First-principles data

* dissociation step *SiH(CH3)2 → *SiHCH3 + *CH3 on the (111) facet of Ni: harmonic transition-state theory on r2SCAN+rVV10//rev-vdW-DF2 (remark: the same calculation in rev-vdW-DF2 missed its lab check on barriers) 200 °C forward rate constant, log10(k/s⁻¹) 5.7, 300 °C forward rate constant, log10(k/s⁻¹) 6.8, 400 °C forward rate constant, log10(k/s⁻¹) 7.6, common logarithm of the rate constant of the back reaction in s⁻¹ per site, at 300 °C and unit coverages 6.4
* AlN(0001), with NH2 on three in four of the top Al atoms and NH3 on the rest, after replacing 3.0 NH2 per nm² by Br, removal of one surface atom as AlBr3(g), 1.00 nm² cell: r2SCAN+rVV10 (remark: not checked against measurements; a rebuilt layer, which a real surface needn't reach; an upper bound; the polar slab has an unscreened field) removal energy at the easiest site found, with any ligands taken from the surface 5.99 eV
* bare (0001) facet of β-phase Si3N4, band of the C-H stretch of CH3 bonded to N (the 2nd highest in wavenumber of 3 such; one mode per cell) at the reacting site after the step Hf(NEtMe)4 → Hf(NEtMe)3* + NEtMe*, lateral cell size 1.5 nm²: PBEsol (remark: not checked against measurements; the product may have lower forms; rough, from few k-points) infrared intensity per cell, sum of the two in-plane polarizations 85 km/mol
* clean TiSi2(001) with the C54 structure, tricarbonyl(cycloheptatriene)molybdenum adsorbed, lateral cell area: 1.57 nm²: r2SCAN+rVV10 (remark: not checked against measurements; a lower, reacted state exists; includes a rearrangement of the surface; the adsorbed molecule has a nearly broken bond; the slab has a lower form) molecular adsorption energy, E(surface + molecule) − E(surface) − E(molecule) -3.21 eV
* the reaction Al(N(CH3)2)2I* → Al(N(CH3)2)I* + N(CH3)2* on Al-terminated Al3Ta(110): rev-vdW-DF2 (remark: this method puts whole depositions too far uphill) ΔrE for separately adsorbed species 0.33 eV
* amorphous In-Ga-Zn oxide (In:Ga:Zn = 3:1:2), O atom (bonded to 4 In at 2.12 to 2.26 Å), defect-free, quenched sample 7: r2SCAN with semicore states (remark: such values missed their lab check; a learned potential made the glass) ¹⁷O quadrupole coupling constant (C_Q) -1.48 MHz
* a-InGaO (In:Ga = 3:1), In atom (neighbours O at 2.07, 2.11, 2.11, 2.19 and 2.25 Å; nearest metal In at 3.16 Å; 2.31 Å from the defect) at an O vacancy (charge +2; the missing O was bonded to 3 In; nearest metals In at 2.2 Å, In at 2.3 Å, In at 2.3 Å, In at 3.6 Å and In at 3.6 Å): HSE06 ΔSCF on r2SCAN geometries (remark: not checked against measurements; a learned potential made the glass; without the cell's charged background, about 0.2 eV higher per unit of positive charge) In 3d core-level binding energy shift relative to the In average in the defect-free film 0.30 eV
* low-density a-InGaZnO4 (ρ = 5.24 g/cm³), In atom (bonded to 5 O at 2.03 to 2.35 Å), defect-free quenched configuration #2: r2SCAN (remark: such values missed their lab check, which had only other elements; a learned potential made the glass) indium-115 quadrupolar coupling C_Q -241 MHz, EFG tensor asymmetry 0.70
* splitting of adsorbed (CH3)3CNH into adsorbed (CH3)3CN and one hydrogen adatom on the nitrogen-terminated (10-11) plane of epsilon-phase TaN: rev-vdW-DF2 breaking N-H bond distance at the TS 1.42 angstrom, magnitude of the TS imaginary frequency with the slab atoms held fixed 1286 cm^-1, q_ads(TS), net Bader charge -1.00 e, ΔZPE‡ (forward) -0.17 eV
* orthorhombic Ge4Hf3Ni4 (#71), crystal structure from r²SCAN, cell edges a, b, c in order of increasing length: r2SCAN + SOC + Boltzmann transport with a constant mean free path (remark: the same calculation in r2SCAN missed its lab check; so anisotropic that a polycrystal's value can lie far from the mean) Hall carrier concentration nH at 295 K (from the magnitude of the mean RH) 0.734 ×10²² cm⁻³, Hall mobility at 295 K normalized to a 1 nm mean free path 2.25 cm²/(V s)
* hexagonal Ru (#194), Se solute atom at an Ru lattice site, coherent TB on (10-11),: PBEsol on r2SCAN geometries (remark: not checked against measurements) ΔE_seg (smaller-volume site in the fault plane, negative = segregation favored) -0.877 eV
* cubic AlMo3 (#223), Al_i: r2SCAN (remark: not checked against measurements) ΔVm -0.4 Å³, effective attempt frequency ν* from the Vineyard formula 0.33 THz, magnitude of the imaginary frequency at the saddle point 0.9 THz